DFT results

At the r2SCAN meta-GGA level, an O atom (bonded to 2 Ga and 1 Zn; 3.18 Å from the defect) at an O vacancy with one H 4.0 Å away (charge -1; as H on metal; the missing O was bonded to 1 In, 1 Ga and 1 Zn; the metals nearest to the vacant site are Ga at 1.4 Å, In at 1.7 Å, Zn at 2.2 Å, Zn at 3.3 Å and In at 3.5 Å) in am-InGaZnO4 (remark: such values missed their lab check; a learned potential made the glass; metals trap two of the electrons, and in HSE06 such forms are almost never as stable as charge +1) shows a ¹⁷O QCC (C_Q) of 3.95 MHz and an EFG tensor asymmetry of 0.55.

According to HSE06 hybrid DFT, the Pb_Ba defect in tetragonal BaTiO3 (remark: the perfect host is probably unstable at 0 K) has a nearest-neighbor Pb-O distance (charge state 0) of 2.45 Å and a distance of the Pb atom from the lattice site, charge 0 of 0.35 Å.

According to r2SCAN-D4/SMD//B3LYP-D4, the aqueous cleavage of the Si-O bond of Si(OH)3-OC(O)CH3 (a cluster model of deposited SiO2) by acid hydrolysis with H3O⁺ (3 additional explicit water molecules, 1 M etchant, associative mechanism) (remark: this method missed its lab check; probably too high, as the hydronium must stay beside the bond) has a complexation free energy at 25 °C (reactant complex minus separated reactants) of 20.8 kJ/mol, a Gibbs free energy change at 25 °C from the separated reactants to transition state 1 (Si-O bond-forming step) of 56.2 kJ/mol, a Gibbs free energy of the intermediate (adduct) relative to the separated reactants at 25 °C of 41.4 kJ/mol, a Gibbs free energy ΔG at 25 °C of the second transition state, in which the Si–O bond breaks and H is transferred, referenced to infinitely separated reactants of 44.3 kJ/mol and a ΔG of the product complex vs. separated reactants (25 °C) of 12.1 kJ/mol.

According to PW6B95-D3(BJ)//ωB97X-D3(BJ), the product complex for the gas-phase protonolysis reaction IrF6 + CH3CH2OH → Ir(CH3CH2O)F5 + HF (2S + 1 = 4) (remark: not checked against measurements; strong spin-orbit coupling is left out) has a ΔH_298 with respect to the isolated reactants of -96.4 kJ/mol.

At the PBEsol ΔSCF on r2SCAN+rVV10 geometries level, an F atom (in FXe; bonded to Xe) of reacted XeF2 (split into FXe (on O) and F (on In)) on uncovered (111) face of In2O3 in its bixbyite form (adsorbate coverage of 0.56 per nm²) (remark: its lab check passed, but had no case like this; other products may be lower; less sure, as electrons probably drifted into a level that the hole pulls down; a charge-transfer final state, so the main line may lie higher) shows a binding energy Eb of the fluorine 1s level with respect to the vacuum level of the surface without adsorbates (calibrated to one measured line) of 688.82 eV.

According to r2SCAN+rVV10, an MFM capacitor at V = 0 (film: Pca21 ZrO2 (001), both electrodes: Mo (110)) (8 cation planes thick, bcc Mo strained to fit the film, abrupt single-domain model, polarization counted from cubic fluorite, with 1/2 F added for each outermost cation at its top interface, polarized away from the top interface, planes counted from the interface that the polarization points away from) (remark: not checked against measurements) has an out-of-plane component of the cation–anion relative polar displacement for cation layer 2 of 0.27 Å, an out-of-plane component of the cation–anion relative polar displacement for cation layer 3 of 0.28 Å, an out-of-plane component of the cation–anion relative polar displacement for cation layer 4 of 0.28 Å, an out-of-plane component of the cation–anion relative polar displacement for cation layer 5 of 0.29 Å, an out-of-plane component of the cation–anion relative polar displacement for cation layer 6 of 0.29 Å and an out-of-plane component of the cation–anion relative polar displacement for cation layer 7 of 0.29 Å.

According to DD-r2SCAN, the O_N–N_O complex in sinoite (Si2N2O) (ground-state configuration in each charge state) (remark: not checked against measurements) has an Ω_rel at q = 0 of -0.6 Å³, a dE_f/dε for biaxial strain in the (001) plane, tension positive, q = 0 of -41 meV/% and a formation energy change per unit tensile strain under [100] uniaxial stress, defect charge 0 of -66 meV/%.

At the r2SCAN on HSE06 geometries level, the F_O–Cl_O complex in monoclinic ZrO2 (charge -1, spin 1/2, on the O site with 3 Zr at a mean 2.09 Å and the O site with 3 Zr at a mean 2.09 Å, about C1 symmetry, nucleus: Zr with 7 O at 2.06 to 2.26 Å, 3.19 Å from the atom with the most spin) (remark: not checked against measurements; this charge is never the stable one) shows a ⁹¹Zr quadrupole coupling constant CQ of -11.5 MHz.

According to PW6B95-D3(BJ)//ωB97X-D3(BJ), the reactant complex of the gas-phase ligand exchange Al(CH3)2Cl + TiCl4 → Al(CH3)Cl2 + Ti(CH3)Cl3 (singlet) (remark: not checked against measurements) has a ΔH_298 with respect to the isolated reactants of -53.9 kJ/mol.

At the LAK on r2SCAN geometries level, a Ga atom (bonded to 4 O and 1 H; to 4 O without the defect; 1.78 Å from the defect) at interstitial H (charge -1; as H on metal; nearest metals Zn at 1.7 Å, Ga at 1.8 Å, Zn at 2.2 Å, Zn at 3.0 Å and Zn at 3.1 Å) in amorphous Ga-Zn oxide (Ga:Zn = 1:5) (remark: such values missed their lab check; a learned potential made the glass; usually not the lowest form at this charge; the sign means little, as η is near 1) shows a ⁷¹Ga NMR quadrupolar coupling parameter C_Q of -6.9 MHz.

According to DFT-LDA, (Mg, V) co-doped layered hexagonal AlN with 8.33% Mg and 4.17% V on the cation sites, layers held flat (relaxed lattice parameters and positions (zero stress), one Al42Mg4V2N48 SQS, no configurational averaging) (remark: not checked against measurements) has a ΔE vs. wurtzite (B4) of 128.1 meV per formula unit.

At the r2SCAN+rVV10 level, a Pca2_1 Hf0.5Zr0.5O2 (111) slab in vacuum (5 cation layers) ([001] polar axis, Hf and Zr on alternating atomic planes, HF adsorbed on both surfaces at 4 per 45 Å² each) (remark: not checked against measurements; includes the effect of the field from its faces' net charge) shows an excess normal force per unit width per face along the 7.14 Å cell edge (positive in tension) of -0.91 N/m and an excess shear stress per face along the 7.14 Å cell edge (absolute value) of 0.10 N/m.

According to optB86b-vdW on r2SCAN geometries, interstitial Zn (Zn_i) diffusion in B2 Hf1 in P6/mmm (remark: not checked against measurements; a lower path may be missing) has a migration barrier Em (∥ [001]) of 3.40 eV, an upper-bound activation energy for migration in three dimensions of 3.46 eV and a migration barrier for purely interstitial diffusion, without occupying a host lattice site of 0.24 eV.

At the optB88-vdW//rev-vdW-DF2 level, the reaction Ni(CH2CHCH)(Cp)* → Ni(Cp)* + CH2CHCH* on Ni/Si-terminated NiSi(010) (axes b < a < c) (remark: the same calculation in rev-vdW-DF2 missed its lab check; an adsorbate's ring lies on the surface, and has nearly left its metal) shows a reaction barrier measured from the adsorbed reactant of 0.59 eV.

At the HSE06 + one-dimensional multiphonon theory level, the Sn_Si–Ge_Si complex in alpha-quartz SiO2 in P3221 (spin magnetic moments of 1 and 0 μB in charge states -1 and -2, respectively) (remark: the same atoms are lower as another defect; the repulsion is overstated; such values missed their lab check badly, and real capture can be far faster) shows a direct multiphonon electron capture cross-section at 300 K, charge state -1 of 3.4e-18 cm², a direct multiphonon electron capture cross-section at 150 K, charge state -1 of 1.7e-19 cm², a direct multiphonon electron capture cross-section at 450 K, charge state -1 of 1.3e-17 cm², a direct multiphonon rate coefficient for electron capture at T = 300 K into the defect with initial charge q = -1 of 5.7e-11 cm³/s and an Ea of the electron capture cross section around 300 K, defect initially in charge state -1 of 0.09 eV.

At the r2SCAN meta-GGA level, an O atom (bonded to 2 Ga and 1 Zn; 2.75 Å from the defect) at interstitial H (charge +1; as a hydroxyl; nearest metals Zn at 2.2 Å, Ga at 2.3 Å, Zn at 2.4 Å, Zn at 2.6 Å and Ga at 2.6 Å) in amorphous Ga-Zn oxide (Ga:Zn = 1:1) (remark: such values missed their lab check; a learned potential made the glass) shows a ¹⁷O QCC (C_Q) of 5.05 MHz and an EFG tensor asymmetry of 0.66.